We ran r²SCAN on an O atom (bonded to 4 In; 2.96 Å from the defect) at an O vacancy holding one H (charge +1; as H on metal; the missing O was bonded to 3 In; nearest metals In at 2.1 Å, In at 2.3 Å, In at 2.5 Å, In at 3.1 Å and In at 3.2 Å) in amorphous oxide of In and Zn in the atomic ratio 5:1 (remark: not checked against measurements; a learned potential made the glass; without the cell's charged background, about 0.2 eV higher per unit of positive charge; with the core hole its sign may differ) and found that its initial-state O 1s binding-energy shift (relative to its element's mean in the defect-free film) is 0.29 eV and its initial-state O 1s binding-energy shift (relative to the same atom without the defect) is 0.25 eV.

We ran RPBE//r2SCAN+rVV10 on the reaction Cl* + H* → HCl(g) (recombinative desorption) at the two atoms of one dimer (Ge-Cl and Sn-H) on otherwise H-covered Ge(001) with a (2×1) reconstruction (periodic surface cell, 2.56 nm²) (remark: not checked against measurements) and found that its reaction energy (to the separated products) is 1.05 eV, its reaction energy (to the adsorbed products, before desorption) is 1.08 eV and its desorption energy of the gaseous product is -0.03 eV.

When an isolated system of one neutral oxygen atom and one neutral rhodium atom (lowest state found, referenced to the free atoms) is calculated with scalar-relativistic MP2 (remark: not checked against measurements), the interaction energy (1.3 Å apart) is 1.687 eV, the interaction energy (1.4 Å apart) is -2.122 eV and the interaction energy (1.5 Å apart) is -4.191 eV.

When monoclinic Ga2O3 (β phase, C2/m) with a substitutional Sb density of 9.5×10²⁰/cm³ (2.5% of the Ga lattice sites) (dopants: neutral and periodic, site neighbors: 6 O, lattice: undoped r2SCAN, site symmetry: m, SOC: off) is calculated with TASK on r2SCAN geometries (remark: not checked against measurements; one dopant per cell can't show mixed charge states), the number of free carriers per dopant in the host's bands is 0.00.

When C on O's site in monoclinic ZrO2 (P21/c) (charge +2, spin 1, on the O site with 3 Zr at a mean 2.09 Å, about C1 symmetry) is calculated with DD-PBE0 on HSE06 geometries (remark: such values missed their lab check; this charge is never the stable one; the ground state is unsure; not corrected for spin contamination; values under 150 MHz may be the supercell's), the zero-field splitting D (spin-spin part only) is 15959 MHz and the size of the zero-field splitting E (spin-spin part only) is 83 MHz.

When C on Ga's site in alpha-Ga2O3 (R-3c) (charge +1, C relaxed off the site, no free-carrier scattering, 1e20 defects/cm³, averaged over directions) is calculated with r2SCAN + T-matrix and Boltzmann transport (remark: this method missed its lab check on dopants that give free carriers; the defect's scattering is probably a little low), the lattice thermal conductivity at 300 K (with only the defect's force-constant change) is 12.9 W/(m K).

When the reaction Ru(C6H6)(chd·H)* + H2 → RuH(C6H6)(chd·H)* + H* (with that H on an atom that held the fragment, and then RuC12H16 leaves to the gas) on amorphous SiO2 with 4.1 OH per nm², carrying the product of O-H* + Ru(C6H6)(chd) → O-Ru(C6H6)(chd·H)* (simulation cell cross-section 1.45 nm²) is calculated with r2SCAN+rVV10 (remark: one patch of a glass that a learned potential made; the precursor's own reaction is doubtful; the reference surface relaxed to a lower form; the slab has a lower form), the length of the new H-O bond in the product is 1.02 Å and the length of the new Ru-H bond in the product is 1.61 Å.

We ran r2SCAN+rVV10 on wurtzite AlN with La on 33.3% of the cation sites ((0001) film at +3% biaxial strain, one quasi-random Al32La16N48 cell) (remark: this method missed its lab check) and found that its optical permittivity perpendicular to c is 6.01 and its optical permittivity along c is 5.94.

When a substitutional Co impurity at the Ga site in GaInO4Zn (#10) (Ga and Zn ordered in rows, charge +1, spin 3/2, about Cs symmetry, nucleus: O with 1 Co at 1.86 Å, 2 Zn at 2.01 Å and 1 Ga at 2.16 Å, 1.86 Å from the atom with the most spin) is calculated with HSE (remark: the ground state is unsure), the isotropic ¹⁷O hyperfine coupling a is -16.2 MHz, the axial ¹⁷O hyperfine coupling b (A∥ = a + 2b) is 4.32 MHz, the net spin on the atom (in its Voronoi cell) is 0.131 electrons, the net s spin on the atom (in its PAW sphere) is 0.006 electrons and the net p spin on the atom (in its PAW sphere) is 0.109 electrons.

We ran r2SCAN+rVV10//rev-vdW-DF2 on C2H6 adsorbed on the Mo(110) surface (remark: the same calculation in rev-vdW-DF2 missed its lab check) and found that its adsorption energy (negative if bound) is -0.32 eV and its formation energy (against CH4(g) and H2(g)) is 0.48 eV.

We ran PW6B95-D3(BJ)//ωB97X-D3(BJ) on Hf(CH3O)4 + Si2H6 → Hf(CH3O)3(SiH3) + SiH3OCH3 (silylation, gas phase) (remark: not checked against measurements) and found that its reaction enthalpy at 298 K is 69.6 kJ/mol.

When the elementary step cyclo[C(CH2CH3)CH2CH2CH2CH]_ads → cyclo[C(CH2CH3)CH2CH2CHCH]_ads + H_ads at the Si-terminated NiSi2(111) surface is calculated with optB88-vdW//rev-vdW-DF2 (remark: not checked against measurements), the reaction energy (each species adsorbed separately) is 0.03 eV.